{"formula": "the reaction BH2OC(CH3)(CHC(CH3)(O))* → acac* + BH2* on Ru(10-11)", "case": "acac: acetylacetonate", "xc": "optB88-vdW//rev-vdW-DF2", "remark": "the same calculation in rev-vdW-DF2 missed its lab check; a lower, chelated state may have been missed", "activation energy (E_a) relative to the adsorbed reactant state [eV]": 0.81}